Computed values

optB88-vdW//r2SCAN+rVV10 run on clean Cu(111), reaction [C2H3O2]* + HfCp2Me2 → Me* + [C2H3O2]Hf(C5H5)2Me* (HfCp2Me2 = bis(cyclopentadienyl)dimethylhafnium) at a full inhibitor layer of acetic acid (bound by AcOH → C2H3O2* + ½ H2; 6.7 per nm²), supercell area of 1.48 nm² (remark: not checked against measurements) finished: transition-state energy (relative to the separated reactants) = 1.30 eV, activation barrier (from the adsorbed state) = 1.88 eV
rev-vdW-DF2//r2SCAN+rVV10 run on amorphous HfO2 with 6.7 OH per nm², reaction O-H* + HfCl4 → O-HfCl3* + HCl at a full inhibitor layer of CF3C2H4SH (bound by CF3C2H4SH + OH* → C3H4SF3* + H2O; 3.3 per nm²), less one molecule per cell,, 1.19 nm² cell (remark: not checked against measurements; one patch of a glass that a learned potential made) finished: transition-state energy (relative to the separated reactants) = -0.48 eV, activation barrier (from the adsorbed state) = 0.80 eV, shift of the transition-state energy by the inhibitor (inhibited less uninhibited surface, each at its best site) = 0.83 eV, reaction energy (from the separated reactants to the adsorbed products) = -0.62 eV, reaction energy (from the separated reactants to the separated products) = -0.41 eV
optB88-vdW//r2SCAN+rVV10 run on clean Ru(0001), reaction Ru(tmm)(CO)3 → Ru(tmm)(CO)2* + CO* (Ru(tmm)(CO)3 = tricarbonyl(trimethylenemethane)ruthenium) at a full inhibitor layer of 1,3-diisopropylimidazol-2-ylidene (bound by IiPr → C9H15N2* + ½ H2; 1.9 per nm²), supercell area of 1.57 nm² (remark: not checked against measurements; a higher saddle may lie on the way; a spectator ligand has slipped on or left its metal; from a constrained structure, not a true saddle; the inhibitors move aside, over an unknown barrier) finished: transition-state energy (relative to the separated reactants) = 1.45 eV, activation barrier (from the adsorbed state) = 2.03 eV, shift of the transition-state energy by the inhibitor (inhibited less uninhibited surface, each at its best site) = 4.60 eV
HSE06-D3(BJ)//r2SCAN+rVV10 run on methyl-terminated amorphous SiO2 with residual OH (2.8 Si-CH3 and 1.4 OH per nm²), a model of SiOCH, reaction O-H* + AlHMe2 → O-AlMe2* + H2 (AlHMe2 = hydridodimethylaluminium) at a full inhibitor layer of (dimethylamino)trimethylsilane (bound by SiMe3(NMe2) + H* → SiC3H9* + C2H7N; 0.7 per nm²), supercell area of 1.45 nm² (remark: not checked against measurements; one patch of a glass that a learned potential made; the slab may have a lower form) finished: transition-state energy (relative to the separated reactants) = 0.37 eV, activation barrier (from the adsorbed state) = 1.27 eV, shift of the transition-state energy by the inhibitor (inhibited less uninhibited surface, each at its best site) = 1.14 eV, reaction energy (from the separated reactants to the adsorbed products) = -1.08 eV, reaction energy (from the separated reactants to the separated products) = -0.95 eV
ωB97M-V//r2SCAN+rVV10 run on amorphous Al2O3 film surface with an areal OH density of 7.2/nm², reaction O-[C5H10F3Si]* + MoO2Cl2 → O-MoO2Cl* + [C5H10F3Si]Cl at a full inhibitor layer of (dimethylamino)dimethyl(3,3,3-trifluoropropyl)silane (bound by SiMe2(C2H4CF3)(NMe2) + H* → SiC5H10F3* + C2H7N; 1.8 per nm²), less one molecule per cell,, supercell area of 1.11 nm² (remark: not checked against measurements; one patch of a glass that a learned potential made; the slab has a lower form) finished: transition-state energy (relative to the separated reactants) = 0.15 eV, activation barrier (from the adsorbed state) = 1.60 eV, reaction energy (from the separated reactants to the adsorbed products) = -1.00 eV, reaction energy (from the separated reactants to the separated products) = -0.35 eV
rev-vdW-DF2//r2SCAN+rVV10 run on clean W(110), reaction Hf(NMe2)4 → Hf(NMe2)3* + NMe2* (Hf(NMe2)4 = tetrakis(dimethylamido)hafnium) at a full inhibitor layer of butylsilane (bound by SiH3(nBu) → SiC4H11* + ½ H2; 4.7 per nm²), supercell area of 1.48 nm² (remark: not checked against measurements; from a constrained structure, not a true saddle) finished: transition-state energy (relative to the separated reactants) = 5.57 eV, activation barrier (from the adsorbed state) = 6.11 eV, shift of the transition-state energy by the inhibitor (inhibited less uninhibited surface, each at its best site) = 8.57 eV
optB88-vdW//r2SCAN+rVV10 run on bare TiN(100) slab, reaction [C4H9S]* + GaCl3 → Cl* + [C4H9S]GaCl2 at a full inhibitor layer of butanethiol (bound by BuSH → C4H9S* + ½ H2; 5.6 per nm²), supercell area of 1.78 nm² (remark: not checked against measurements; from a constrained structure, not a true saddle; the reference layer relaxed to a lower form; the top may be a constrained point on the way into the layer) finished: transition-state energy (relative to the separated reactants) = 0.99 eV